Task: estimate the HSE06 result for Y_Zr-Ti_Zr in monoclinic zirconia (charge 0, spin 1/2, about C1 symmetry, nucleus: O with 3 Zr at 2.18 to 2.22 Å and 1 O at 2.33 Å, with the most spin) (remark: a lower, rearranged state exists).
Answer: oxygen-17 hyperfine interaction tensor eigenvalue closest to zero 59.7 MHz, intermediate-magnitude principal value of the ¹⁷O hyperfine tensor 60.3 MHz, largest-magnitude principal value of the ¹⁷O hyperfine tensor -276 MHz and core-polarisation term of the isotropic ¹⁷O HFCC 96.5 MHz

Q: What does HSE06 give for V_O-Zn_Ga in monoclinic gallium oxide (charge 0, spin 1/2, on the O site with 3 Ga at a mean 1.91 Å and the Ga site with 6 O at a mean 2.00 Å, about C1 symmetry, nucleus: O with 3 Ga at 1.84 to 1.95 Å, 1.84 Å from the atom with the most spin) (remark: this charge is never the stable one)?
A: The oxygen-17 hyperfine interaction tensor eigenvalue closest to zero is -37.6 MHz, the intermediate-magnitude principal value of the ¹⁷O hyperfine tensor is -38.2 MHz, the largest-magnitude principal value of the ¹⁷O hyperfine tensor is -67.1 MHz and the core-polarisation term of the isotropic ¹⁷O HFCC is 7.16 MHz.

Q: What does HSE06 give for H_i-W_Hf in ordered Hf0.5Zr0.5O2 (Pc) (polar orthorhombic phase, Hf and Zr in alternate (001) planes, charge -1, spin 1, about C1 symmetry, nucleus: O with 1 W at 2.10 Å, 1 Hf at 2.14 Å and 1 Zr at 2.14 Å, 2.1 Å from the atom with the most spin)?
A: The oxygen-17 hyperfine interaction tensor eigenvalue closest to zero is 1.63 MHz, the intermediate-magnitude principal value of the ¹⁷O hyperfine tensor is 3.83 MHz, the largest-magnitude principal value of the ¹⁷O hyperfine tensor is -6.04 MHz and the core-polarisation term of the isotropic ¹⁷O HFCC is 1.72 MHz.

Task: estimate the HSE06 result for P_Si-Al_Si in hafnon (hafnium silicate) (charge -1, spin 1/2, about C1 symmetry, nucleus: O with 1 P at 1.68 Å and 2 Hf at 2.12 to 2.20 Å, 1.68 Å from the atom with the most spin) (remark: this charge is never the stable one).
Answer: oxygen-17 hyperfine interaction tensor eigenvalue closest to zero -115 MHz, intermediate-magnitude principal value of the ¹⁷O hyperfine tensor -117 MHz, largest-magnitude principal value of the ¹⁷O hyperfine tensor -199 MHz and core-polarisation term of the isotropic ¹⁷O HFCC 20.6 MHz

Q: What does HSE06 give for Zr_Hf-Ca_Hf in baddeleyite-type hafnium oxide (charge -1, spin 1/2, about C1 symmetry, nucleus: O with 1 O at 2.13 Å and 4 Hf at 2.21 to 2.34 Å, 2.13 Å from the atom with the most spin) (remark: this charge is never the stable one)?
A: The oxygen-17 hyperfine interaction tensor eigenvalue closest to zero is -13.3 MHz, the intermediate-magnitude principal value of the ¹⁷O hyperfine tensor is -14.0 MHz, the largest-magnitude principal value of the ¹⁷O hyperfine tensor is -185 MHz and the core-polarisation term of the isotropic ¹⁷O HFCC is 48.8 MHz.

Q: What does HSE06 give for Ti_Mg-F_O in rock-salt magnesium oxide (charge 0, spin 3/2, about Cs symmetry, nucleus: O with 6 Mg at 2.10 to 2.13 Å, 3.58 Å from the atom with the most spin, mean of 2 alike)?
A: The oxygen-17 hyperfine interaction tensor eigenvalue closest to zero is -3.92 MHz, the intermediate-magnitude principal value of the ¹⁷O hyperfine tensor is -3.96 MHz, the largest-magnitude principal value of the ¹⁷O hyperfine tensor is -5.34 MHz and the core-polarisation term of the isotropic ¹⁷O HFCC is 0.13 MHz.

Task: estimate the HSE06 result for Na_i-Al_Si in alpha-quartz silica (P3_221) (charge -1, spin 1/2, about C1 symmetry, nucleus: O with 2 Si at 1.59 to 1.78 Å and 1 Na at 2.39 Å, 1.78 Å from the atom with the most spin) (remark: this charge is never the stable one).
Answer: oxygen-17 hyperfine interaction tensor eigenvalue closest to zero -112 MHz, intermediate-magnitude principal value of the ¹⁷O hyperfine tensor -113 MHz, largest-magnitude principal value of the ¹⁷O hyperfine tensor -166 MHz and core-polarisation term of the isotropic ¹⁷O HFCC 12.3 MHz

Q: What does HSE06 give for interstitial Ir in alpha-Al2O3 (R-3c) (charge 0, spin 1/2, about C1 symmetry, nucleus: O with 4 Al at 1.91 to 2.04 Å and 1 Ir at 2.36 Å, 2.36 Å from the atom with the most spin) (remark: this charge is never the stable one)?
A: The oxygen-17 hyperfine interaction tensor eigenvalue closest to zero is -59.5 MHz, the intermediate-magnitude principal value of the ¹⁷O hyperfine tensor is -59.6 MHz, the largest-magnitude principal value of the ¹⁷O hyperfine tensor is -89.1 MHz and the core-polarisation term of the isotropic ¹⁷O HFCC is 6.99 MHz.

Task: estimate the HSE06 result for the Ag_Ge defect in rutile germanium dioxide (charge -1, spin 1, about D2h symmetry, nucleus: O with 2 Ge at 1.82 to 1.84 Å and 1 Ag at 2.06 Å, 2.06 Å from the atom with the most spin, mean of 4 alike).
Answer: oxygen-17 hyperfine interaction tensor eigenvalue closest to zero -26.2 MHz, intermediate-magnitude principal value of the ¹⁷O hyperfine tensor -26.6 MHz, largest-magnitude principal value of the ¹⁷O hyperfine tensor -71.9 MHz and core-polarisation term of the isotropic ¹⁷O HFCC 12.0 MHz

Q: What does HSE06 give for the Zn_La defect in hexagonal lanthanum oxide (P-3m1) (charge 0, spin 1/2, about Cs symmetry, nucleus: O with 4 La at 2.38 to 2.46 Å, 2.97 Å from the atom with the most spin, mean of 2 alike) (remark: a lower, rearranged state exists)?
A: The oxygen-17 hyperfine interaction tensor eigenvalue closest to zero is 1.26 MHz, the intermediate-magnitude principal value of the ¹⁷O hyperfine tensor is 1.36 MHz, the largest-magnitude principal value of the ¹⁷O hyperfine tensor is -9.63 MHz and the core-polarisation term of the isotropic ¹⁷O HFCC is 2.93 MHz.